Relaxed structures from a DFT study of an In dangling bond (backed by two P and one O) near the interface of Al2O3 on In-terminated InP(001)

They can include metastable forms and reference structures, such as a clean host or a free molecule. Learned potentials proposed many of the starting structures, and made any amorphous part.

A reaction's end (Al58H4In56NO98P48, net moment 1 μB), relaxed in r2SCAN:
265
Lattice="11.8136 0 0 0 11.8136 0 0.3338 0.4991 31.6408" pbc="T T T"
In 0.42 0.145 0.01
O 7.937 10.9 0.055
H 4.802 2.603 0.233
In 9.056 3.077 0.231
In 11.392 6.398 0.205
In 6.075 0.079 0.41
In 2.352 3.753 0.768
In 2.945 9.125 1.001
In 8.886 9.284 0.957
P 4.495 4.87 1.532
P 7.475 1.777 1.759
P 10.283 4.711 1.777
P 1.337 7.457 1.844
P 7.252 7.581 1.816
P 1.422 1.685 1.87
P 10.643 10.814 1.887
P 4.569 10.66 2.054
In 5.909 3.312 3.123
In 8.975 0.332 3.263
In 11.75 3.229 3.314
In 2.999 6.11 3.283
In 8.79 6.181 3.273
In 0.04 9.145 3.34
In 2.993 0.348 3.399
In 5.978 9.066 3.439
P 4.528 1.839 4.745
P 10.343 7.631 4.746
P 10.338 1.786 4.843
P 1.5 4.661 4.767
P 7.351 4.689 4.752
P 4.402 7.618 4.809
P 1.546 10.6 4.814
P 7.492 10.641 4.764
In 5.977 0.296 6.209
In 11.852 0.274 6.249
In 11.84 6.177 6.221
In 8.914 9.132 6.241
In 2.999 3.224 6.25
In 8.837 3.255 6.265
In 5.919 6.161 6.257
In 2.988 9.13 6.299
P 1.527 1.742 7.721
P 7.41 1.749 7.748
P 4.457 4.692 7.74
P 10.361 4.711 7.714
P 1.494 7.643 7.73
P 7.414 7.659 7.702
P 4.496 10.628 7.707
P 10.381 10.602 7.723
In 3.001 0.264 9.193
In 8.906 0.264 9.193
In 5.938 3.228 9.213
In 11.845 3.22 9.176
In 2.982 6.171 9.192
In 8.898 6.195 9.183
In 5.949 9.135 9.185
In 11.839 9.124 9.2
P 4.464 1.746 10.674
P 10.393 1.731 10.667
P 1.491 4.712 10.658
P 7.433 4.716 10.662
P 4.485 7.628 10.655
P 10.381 7.639 10.682
P 1.5 10.609 10.661
P 7.434 10.593 10.666
In 5.98 0.289 12.124
In 2.971 3.236 12.11
In 8.928 3.243 12.11
In 2.959 9.084 12.079
In 8.897 9.107 12.141
In 11.847 0.251 12.176
In 5.974 6.179 12.162
In 11.847 6.163 12.176
P 4.461 10.56 13.483
P 1.49 1.801 13.605
P 7.461 1.79 13.58
P 4.472 4.679 13.593
P 1.511 7.66 13.639
P 10.34 10.575 13.638
P 10.392 4.663 13.655
P 7.489 7.608 13.662
In 3.027 0.263 14.908
In 5.982 9.189 14.977
In 8.912 0.324 15.084
In 5.936 3.197 15.074
In 2.994 6.138 15.058
In 11.76 9.046 15.131
In 11.834 3.206 15.193
In 8.943 6.091 15.187
P 4.638 1.48 16.441
P 4.607 7.598 16.444
P 1.412 10.751 16.371
P 7.281 10.779 16.474
P 7.421 4.582 16.646
P 1.561 4.712 16.598
P 10.404 1.661 16.678
P 10.49 7.459 16.748
In 2.967 9.128 17.447
In 8.818 9.128 17.545
In 3.038 2.937 17.64
In 6.314 6.441 17.961
In 0.324 0.419 18.189
In 8.836 3.002 18.18
In 6.037 0.348 18.447
O 1.489 7.952 18.355
In 0.466 6.167 18.462
O 7.292 8.114 18.597
O 1.505 2.02 18.767
O 7.776 1.395 19.133
O 4.428 3.304 19.141
H 9.591 4.091 19.293
O 2.651 10.149 19.308
O 8.603 10.24 19.366
O 4.296 0.664 19.735
O 3.353 5.977 19.661
Al 1.293 8.993 19.744
O 5.607 10.231 19.806
O 0.687 4.586 19.9
Al 7.117 9.293 19.92
Al 4.574 4.809 19.985
O 6.049 5.812 19.96
O 11.393 9.325 19.981
O 11.527 11.769 20.112
Al 1.094 2.904 20.221
Al 10.082 10.649 20.326
Al 3.957 10.83 20.315
O 11.707 6.931 20.622
Al 4.349 2.214 20.721
Al 7.936 1.395 20.942
O 11.373 2.454 20.966
O 6.221 2.152 21.104
Al 3.056 6.789 21.139
O 2.239 8.309 21.094
O 2.566 2.911 21.214
O 9.5 0.436 21.334
Al 0.419 5.478 21.388
O 7.128 8.22 21.377
Al 6.169 6.7 21.532
Al 10.936 8.324 21.491
O 4.722 3.994 21.571
O 9.542 9.541 21.614
O 8.496 3.043 21.677
Al 11.334 0.798 21.808
O 3.162 10.615 21.984
Al 10.224 3.244 22.099
Al 6.657 3.651 22.104
O 2.082 5.627 22.13
O 4.508 6.888 22.139
O 7.263 11.918 22.108
O 4.24 1.147 22.309
O 10.895 4.866 22.385
O 1.213 0.875 22.524
O 6.88 5.413 22.535
Al 3.034 4.048 22.577
O 9.832 7.367 22.621
Al 2.13 9.229 22.627
Al 8.436 8.548 22.671
O 0.309 9.042 22.669
Al 5.915 1.042 22.776
Al 8.905 11.486 22.998
Al 2.827 12.107 22.966
O 10.8 11.449 23.232
O 10.941 2.249 23.389
O 6.445 2.649 23.552
Al 10.215 5.999 23.633
O 1.573 3.697 23.75
O 2.847 8.069 23.791
Al 1.012 2.007 23.933
O 4.109 4.709 23.866
O 8.49 9.956 23.858
Al 3.781 6.529 23.969
O 7.567 7.67 24.004
Al 11.733 10.197 23.981
O 8.749 1.102 24.125
Al 7.194 5.98 24.228
O 1.75 10.303 24.239
O 8.894 5.152 24.4
O 6.075 0.402 24.546
O 2.759 1.209 24.506
O 11.689 6.323 24.587
Al 7.246 1.713 24.79
Al 1.153 5.067 24.87
O 5.27 6.791 24.873
Al 10.252 1.583 25.035
Al 2.364 8.946 25.258
Al 8.128 8.914 25.279
O 12.033 1.375 25.372
Al 5.006 4.535 25.377
O 6.752 4.721 25.398
O 2.591 5.914 25.403
O 10.957 9.516 25.405
O 6.308 9.519 25.556
O 9.411 7.538 25.733
Al 8.494 4.081 25.84
O 10.183 3.27 25.912
Al 11.336 7.726 25.867
Al 3.659 1.36 26.018
Al 6.02 11.197 26.002
O 4.604 2.916 26.116
Al 5.365 8.123 26.064
O 7.774 2.463 26.244
O 1.02 4.24 26.446
O 1.212 8.274 26.384
O 3.693 8.722 26.373
O 9.708 12.218 26.414
O 4.518 11.776 26.713
O 8.543 9.676 26.882
Al 10.228 10.471 26.879
Al 0.704 0.936 26.968
O 4.506 5.272 27.026
Al 11.371 3.569 27.212
Al 2.598 5.057 27.157
O 11.076 6.51 27.201
Al 9.311 6.606 27.223
O 6.554 7.406 27.222
O 12.036 11.13 27.215
O 2.352 1.413 27.258
O 6.891 12.044 27.333
O 8.688 4.977 27.384
Al 8.417 1.175 27.502
Al 2.563 8.049 27.759
Al 4.832 3.588 27.86
O 11.527 1.979 28.014
O 1.892 6.385 28.132
Al 7.599 8.808 28.229
Al 5.584 6.262 28.267
O 3.086 3.744 28.358
O 10.762 9.416 28.425
O 4.135 7.48 28.528
Al 5.361 12.064 28.496
O 6.239 4.515 28.601
Al 12.045 6.119 28.588
O 8.81 7.433 28.638
O 6.008 9.64 28.563
O 4.877 2.025 28.651
O 8.81 2.555 28.678
Al 8.007 4.123 28.828
O 11.664 4.401 28.805
Al 0.352 10.377 28.779
Al 3.012 1.881 28.874
O 1.943 9.498 28.862
O 9.183 11.997 28.934
Al 10.491 1.317 29.345
O 3.644 11.912 29.293
Al 5.138 8.504 29.561
Al 9.947 8.393 29.668
O 11.402 7.106 29.822
O 8.384 9.479 29.754
O 11.714 11.766 29.846
O 6.127 7.05 29.892
Al 2.982 10.477 29.959
Al 8.023 11.162 29.965
O 6.433 11.954 29.964
O 1.81 2.188 30.179
Al 0.569 3.474 30.162
H 5.068 2.289 30.397
O 8.34 4.712 30.466
O 10.926 2.469 30.734
O 4.133 9.345 30.698
O 1.129 4.809 31.191
N 4.949 2.212 31.421
O 10.304 8.495 31.429
O 2.097 10.878 31.421
In 7.038 6.174 31.545
H 3.993 1.923 31.614

A reaction's end (Al58H4In56NO98P48, net moment 1 μB), relaxed in r2SCAN:
265
Lattice="11.8136 0 0 0 11.8136 0 0.3338 0.4991 31.6408" pbc="T T T"
H 5.25 2.792 0.074
In 11.475 6.243 0.127
O 7.834 10.939 0.098
In 0.414 0.058 0.167
In 8.984 3.044 0.22
In 5.895 0.244 0.327
In 8.901 9.326 0.862
H 3.971 4.293 1.036
In 2.964 9.101 1.009
P 10.279 4.668 1.742
P 1.535 1.7 1.81
P 7.491 1.707 1.778
P 4.954 5.019 1.827
P 1.394 7.375 1.8
P 7.403 7.561 1.817
P 10.651 10.74 1.928
P 4.598 10.647 2.017
In 11.844 3.204 3.183
In 9.026 0.316 3.28
In 6.112 3.236 3.274
In 3.079 6.136 3.289
In 8.893 6.125 3.309
In 0.114 9.063 3.323
In 3.017 0.324 3.35
In 5.991 9.04 3.382
P 4.574 1.781 4.743
P 1.582 4.617 4.697
P 7.541 10.576 4.726
P 10.435 1.791 4.8
P 4.472 7.621 4.831
P 10.417 7.594 4.761
P 1.592 10.566 4.792
P 7.482 4.683 4.854
In 0.088 0.25 6.217
In 6.029 0.24 6.192
In 3.052 3.19 6.228
In 0.126 6.125 6.196
In 8.969 9.101 6.236
In 8.968 3.214 6.301
In 5.977 6.149 6.282
In 3.038 9.132 6.301
P 1.576 1.714 7.705
P 7.473 1.708 7.723
P 4.498 4.665 7.729
P 10.465 4.692 7.732
P 1.556 7.617 7.717
P 7.473 7.644 7.717
P 4.55 10.608 7.719
P 10.431 10.585 7.706
In 3.047 0.249 9.188
In 8.953 0.233 9.19
In 0.104 3.185 9.191
In 5.99 3.192 9.185
In 3.03 6.145 9.19
In 8.963 6.169 9.177
In 5.997 9.113 9.196
In 11.885 9.097 9.18
P 7.476 4.69 10.639
P 1.538 10.588 10.646
P 4.509 1.732 10.667
P 10.434 1.707 10.664
P 1.544 4.694 10.669
P 4.525 7.605 10.656
P 10.428 7.624 10.679
P 7.476 10.576 10.672
In 6.014 0.271 12.122
In 3.018 3.216 12.114
In 8.961 3.219 12.101
In 2.99 9.063 12.072
In 8.934 9.084 12.14
In 11.883 0.225 12.17
In 6.015 6.15 12.15
In 11.885 6.143 12.174
P 4.487 10.544 13.477
P 1.52 1.784 13.599
P 7.487 1.778 13.579
P 10.415 4.649 13.647
P 4.508 4.666 13.596
P 1.538 7.647 13.638
P 10.37 10.558 13.636
P 7.515 7.589 13.656
In 3.048 0.243 14.903
In 6.001 9.169 14.972
In 8.93 0.303 15.077
In 5.961 3.181 15.078
In 3.018 6.122 15.054
In 11.781 9.029 15.132
In 11.852 3.188 15.183
In 8.965 6.075 15.181
P 4.643 1.475 16.443
P 4.617 7.59 16.447
P 1.427 10.742 16.368
P 7.288 10.77 16.466
P 7.44 4.574 16.646
P 1.569 4.706 16.588
P 10.413 1.648 16.67
P 10.497 7.452 16.748
In 2.973 9.117 17.456
In 8.819 9.121 17.545
In 3.029 2.925 17.636
In 6.324 6.429 17.958
In 0.327 0.408 18.183
In 8.844 2.986 18.176
In 6.025 0.345 18.445
O 1.477 7.955 18.355
In 0.469 6.162 18.453
O 7.289 8.11 18.595
O 1.487 2.023 18.768
O 7.759 1.397 19.13
O 4.408 3.313 19.138
H 9.598 4.067 19.296
O 2.63 10.155 19.306
O 8.581 10.246 19.358
O 4.276 0.672 19.734
O 3.315 5.982 19.658
Al 1.269 9 19.739
O 5.585 10.236 19.794
O 0.653 4.589 19.898
Al 7.098 9.296 19.91
Al 4.543 4.82 19.98
O 6.018 5.823 19.957
O 11.367 9.333 19.975
O 11.503 11.777 20.105
Al 1.067 2.908 20.22
Al 10.057 10.656 20.32
Al 3.933 10.84 20.313
O 11.682 6.941 20.621
Al 4.327 2.225 20.717
Al 7.91 1.406 20.938
O 11.35 2.461 20.979
O 6.197 2.163 21.097
Al 3.021 6.799 21.133
O 2.21 8.323 21.094
O 2.539 2.919 21.209
O 9.474 0.445 21.328
Al 0.382 5.486 21.386
O 7.099 8.23 21.372
Al 6.138 6.711 21.529
Al 10.908 8.33 21.488
O 4.695 4.005 21.566
O 9.514 9.548 21.608
O 8.47 3.051 21.676
Al 11.307 0.798 21.797
O 3.129 10.634 21.983
Al 10.195 3.25 22.106
Al 6.629 3.662 22.1
O 2.047 5.638 22.125
O 4.474 6.9 22.129
O 7.238 11.93 22.104
O 4.213 1.164 22.308
O 10.857 4.876 22.385
O 1.177 0.89 22.526
O 6.853 5.425 22.533
Al 2.999 4.058 22.571
O 9.797 7.375 22.617
Al 2.098 9.245 22.625
Al 8.405 8.559 22.667
O 0.277 9.051 22.669
Al 5.889 1.054 22.773
Al 8.88 11.496 22.993
Al 2.796 12.131 22.96
O 10.774 11.458 23.22
O 10.899 2.272 23.413
O 6.421 2.659 23.545
Al 10.173 6.007 23.632
O 1.532 3.709 23.74
O 2.817 8.088 23.787
Al 0.963 2.022 23.935
O 4.071 4.729 23.851
O 8.462 9.968 23.852
Al 3.743 6.545 23.954
O 7.53 7.686 23.999
Al 11.701 10.208 23.978
O 8.72 1.094 24.136
Al 7.163 5.994 24.227
O 1.714 10.313 24.243
O 8.859 5.172 24.428
O 6.045 0.413 24.539
O 2.716 1.225 24.503
O 11.645 6.344 24.583
Al 7.219 1.722 24.786
Al 1.106 5.082 24.855
O 5.232 6.806 24.861
Al 10.196 1.607 25.062
Al 8.093 8.935 25.277
Al 2.33 8.954 25.259
O 11.985 1.409 25.389
Al 4.962 4.567 25.365
O 6.706 4.747 25.402
O 2.542 5.929 25.382
O 10.918 9.547 25.409
O 6.277 9.533 25.552
O 9.359 7.573 25.741
O 10.119 3.287 25.944
Al 8.428 4.112 25.884
Al 11.288 7.751 25.864
Al 3.632 1.381 26.007
Al 5.997 11.213 26
O 4.553 2.95 26.091
Al 5.335 8.134 26.053
O 7.728 2.485 26.23
O 0.974 4.247 26.431
O 1.17 8.295 26.387
O 3.658 8.713 26.378
O 9.666 0.452 26.468
O 4.484 11.785 26.694
O 8.508 9.71 26.882
Al 10.186 10.505 26.882
Al 0.678 0.946 26.967
O 4.449 5.304 27.004
Al 2.556 5.067 27.128
O 2.319 1.428 27.244
Al 11.334 3.557 27.196
O 11.021 6.535 27.184
Al 9.256 6.636 27.232
O 6.497 7.425 27.241
O 12.004 11.149 27.234
O 6.86 12.063 27.332
O 8.588 5.03 27.427
Al 8.344 1.259 27.563
Al 4.778 3.618 27.844
Al 2.527 8.05 27.761
O 11.504 1.975 28.052
O 1.85 6.385 28.107
Al 7.58 8.861 28.241
O 3.039 3.761 28.338
Al 5.502 6.3 28.276
O 10.727 9.442 28.424
O 5.982 9.668 28.55
Al 5.321 12.09 28.473
O 4.829 2.033 28.579
O 6.113 4.591 28.649
Al 12 6.114 28.553
O 4.088 7.496 28.561
O 8.497 2.64 28.739
O 8.772 7.474 28.654
Al 2.996 1.883 28.85
O 11.53 4.415 28.754
Al 0.351 10.348 28.772
Al 7.857 4.233 28.904
O 1.935 9.494 28.867
O 9.159 12.081 28.999
O 3.589 11.93 29.28
Al 10.594 1.183 29.405
Al 5.109 8.547 29.551
Al 9.943 8.403 29.675
O 11.393 7.126 29.781
O 8.372 9.537 29.769
O 6.089 7.102 29.929
O 11.778 11.714 29.903
O 6.374 11.973 29.94
Al 2.956 10.496 29.973
Al 7.975 11.219 30.007
O 1.777 2.274 30.15
Al 0.409 3.481 30.111
H 5.177 2.483 30.382
O 8.15 4.83 30.605
O 10.84 2.436 30.71
O 4.13 9.383 30.696
O 0.997 4.776 31.12
N 5.001 2.521 31.391
O 10.312 8.463 31.422
O 2.089 10.839 31.454
In 2.922 3.649 31.586
In 7.014 6.377 31.604

A reaction's end (Al58H4In56NO98P48, net moment 1 μB), relaxed in r2SCAN:
265
Lattice="11.8136 0 0 0 11.8136 0 0.3338 0.4991 31.6408" pbc="T T T"
In 0.479 0.15 0.02
O 7.976 10.85 0.064
H 5.154 2.592 0.226
In 9.042 3.075 0.182
In 11.445 6.35 0.196
In 2.64 3.565 0.532
In 6.15 11.748 0.48
In 2.928 9.088 1.006
In 8.961 9.257 0.99
P 4.476 4.985 1.639
P 7.385 1.819 1.702
P 10.274 4.691 1.747
P 1.489 1.721 1.832
P 7.268 7.622 1.842
P 1.307 7.46 1.878
P 10.653 10.858 1.891
P 4.525 10.661 2.058
In 5.85 3.386 3.139
In 8.938 0.363 3.237
In 11.799 3.242 3.244
In 2.97 6.136 3.333
In 8.8 6.179 3.263
In 2.971 0.384 3.404
In 11.845 9.176 3.352
In 5.975 9.085 3.462
P 10.335 7.645 4.743
P 10.34 1.822 4.787
P 4.523 1.854 4.753
P 1.475 4.667 4.779
P 7.358 4.701 4.753
P 4.388 7.659 4.836
P 1.546 10.621 4.822
P 7.481 10.677 4.765
In 5.971 0.324 6.221
In 11.827 0.3 6.224
In 11.829 6.191 6.225
In 8.905 9.149 6.233
In 2.985 3.237 6.253
In 8.852 3.267 6.252
In 5.916 6.182 6.251
In 2.985 9.164 6.324
P 1.508 1.753 7.715
P 7.418 1.773 7.746
P 4.453 4.707 7.733
P 10.354 4.726 7.718
P 1.486 7.659 7.731
P 7.408 7.677 7.701
P 10.374 10.621 7.712
P 4.494 10.659 7.724
In 2.985 0.287 9.196
In 8.902 0.276 9.19
In 5.936 3.247 9.207
In 11.838 3.234 9.177
In 2.977 6.184 9.187
In 8.889 6.211 9.182
In 5.943 9.15 9.188
In 11.83 9.141 9.195
P 10.388 1.742 10.667
P 4.46 1.765 10.67
P 1.488 4.724 10.656
P 7.426 4.731 10.662
P 4.479 7.639 10.654
P 10.375 7.654 10.679
P 1.491 10.621 10.66
P 7.431 10.606 10.665
In 5.972 0.301 12.118
In 2.966 3.249 12.109
In 8.921 3.253 12.107
In 2.951 9.094 12.075
In 8.891 9.118 12.14
In 11.839 0.261 12.176
In 5.966 6.191 12.162
In 11.841 6.175 12.17
P 4.456 10.568 13.478
P 1.487 1.81 13.602
P 7.455 1.798 13.578
P 4.468 4.689 13.594
P 1.506 7.667 13.636
P 10.335 10.584 13.639
P 10.387 4.672 13.65
P 7.485 7.617 13.662
In 3.021 0.27 14.904
In 5.975 9.197 14.973
In 8.904 0.331 15.082
In 5.929 3.203 15.071
In 2.987 6.144 15.056
In 11.754 9.051 15.127
In 11.828 3.213 15.188
In 8.938 6.097 15.183
P 4.634 1.484 16.437
P 4.604 7.603 16.44
P 1.408 10.754 16.366
P 7.276 10.782 16.472
P 7.418 4.584 16.643
P 1.557 4.715 16.596
P 10.399 1.667 16.674
P 10.486 7.462 16.746
In 2.961 9.129 17.442
In 8.81 9.129 17.54
In 3.034 2.938 17.636
In 6.308 6.441 17.957
In 0.318 0.42 18.181
In 8.831 3.004 18.179
In 6.034 0.348 18.443
O 1.485 7.949 18.352
In 0.459 6.166 18.459
O 7.288 8.111 18.596
O 1.502 2.017 18.763
O 7.774 1.392 19.131
O 4.426 3.297 19.138
H 9.584 4.091 19.296
O 2.648 10.145 19.306
O 8.6 10.236 19.365
O 4.293 0.658 19.733
O 3.351 5.968 19.657
Al 1.291 8.99 19.741
O 5.605 10.225 19.808
O 0.683 4.579 19.896
Al 7.115 9.289 19.919
Al 4.574 4.802 19.981
O 6.047 5.807 19.956
O 11.391 9.319 19.982
O 11.524 11.764 20.104
Al 1.092 2.898 20.218
Al 10.08 10.642 20.322
Al 3.955 10.823 20.312
O 11.701 6.923 20.618
Al 4.348 2.207 20.718
Al 7.935 1.388 20.94
O 11.372 2.447 20.968
O 6.219 2.143 21.102
Al 3.052 6.781 21.133
O 2.235 8.301 21.09
O 2.564 2.902 21.21
O 9.499 0.429 21.33
Al 0.414 5.471 21.384
O 7.126 8.214 21.378
Al 6.166 6.694 21.527
Al 10.933 8.316 21.488
O 4.721 3.987 21.567
O 9.538 9.534 21.612
O 8.495 3.035 21.678
Al 11.335 0.787 21.8
O 3.159 10.607 21.981
Al 10.223 3.235 22.101
Al 6.655 3.644 22.1
O 2.078 5.619 22.125
O 4.504 6.88 22.134
O 7.263 11.911 22.109
O 4.239 1.139 22.309
O 10.892 4.858 22.383
O 1.212 0.868 22.521
O 6.878 5.407 22.532
Al 3.03 4.04 22.571
O 9.829 7.36 22.619
Al 2.127 9.22 22.623
Al 8.434 8.541 22.671
O 0.307 9.03 22.668
Al 5.913 1.033 22.776
Al 8.908 11.477 22.994
Al 2.825 12.098 22.963
O 10.802 11.439 23.222
O 10.94 2.246 23.396
O 6.442 2.641 23.548
Al 10.211 5.991 23.63
O 1.573 3.686 23.747
O 2.845 8.061 23.786
Al 1.007 1.997 23.931
O 4.106 4.702 23.857
O 8.493 9.949 23.858
Al 3.779 6.521 23.964
O 7.569 7.664 24.007
Al 11.731 10.188 23.978
O 8.756 1.092 24.123
Al 7.191 5.973 24.225
O 1.747 10.293 24.236
O 8.892 5.144 24.4
O 2.757 1.192 24.506
O 6.085 0.394 24.555
O 11.684 6.314 24.586
Al 7.254 1.707 24.78
Al 1.148 5.057 24.865
O 5.272 6.789 24.863
Al 10.249 1.579 25.043
Al 2.362 8.936 25.253
Al 8.133 8.908 25.28
O 12.03 1.362 25.37
Al 5.004 4.516 25.363
O 6.747 4.712 25.391
O 2.586 5.904 25.392
O 10.956 9.51 25.404
O 6.316 9.517 25.565
O 9.411 7.534 25.738
Al 8.489 4.075 25.841
O 10.179 3.264 25.924
Al 11.334 7.716 25.866
Al 3.662 1.334 26.017
Al 6.035 11.194 26.017
O 4.601 2.897 26.097
Al 5.366 8.119 26.052
O 7.769 2.453 26.236
O 1.017 4.228 26.441
O 1.211 8.265 26.38
O 3.693 8.71 26.366
O 9.703 12.212 26.425
O 4.526 11.756 26.716
O 8.546 9.672 26.886
Al 10.232 10.463 26.88
Al 0.705 0.92 26.964
O 4.503 5.257 27.008
Al 2.597 5.042 27.145
Al 11.374 3.555 27.22
O 11.075 6.497 27.201
Al 9.31 6.601 27.227
O 6.544 7.412 27.23
O 12.034 11.117 27.22
O 2.355 1.385 27.255
O 8.66 4.985 27.378
O 6.898 12.029 27.374
Al 8.419 1.185 27.518
Al 4.82 3.561 27.832
Al 2.565 8.037 27.752
O 11.526 1.96 28.011
O 1.898 6.372 28.118
Al 7.603 8.807 28.234
O 3.085 3.726 28.346
Al 5.57 6.259 28.26
O 10.767 9.403 28.429
O 4.134 7.476 28.526
Al 5.363 12.047 28.518
O 4.865 1.995 28.625
O 6.204 4.507 28.61
Al 12.054 6.103 28.581
O 8.812 7.428 28.643
O 6.016 9.653 28.6
O 8.76 2.568 28.673
Al 7.982 4.133 28.823
O 11.675 4.387 28.81
Al 0.362 10.357 28.782
Al 3.015 1.849 28.87
O 1.952 9.479 28.858
O 9.197 12.014 28.961
O 3.653 11.883 29.303
Al 10.548 1.276 29.367
Al 5.14 8.49 29.57
Al 9.957 8.378 29.676
O 8.396 9.479 29.749
O 11.423 7.088 29.821
O 6.116 7.031 29.898
O 11.742 11.742 29.86
Al 2.985 10.45 29.967
Al 8.037 11.16 29.968
O 6.434 11.987 30.024
O 1.805 2.157 30.158
Al 0.597 3.473 30.172
H 4.922 2.434 30.44
H 5.264 3.99 30.546
O 8.319 4.727 30.452
O 10.939 2.466 30.729
O 4.135 9.32 30.712
N 4.848 3.23 31.087
O 1.256 4.766 31.182
O 10.322 8.461 31.433
O 2.087 10.834 31.42
In 7.068 6.234 31.584
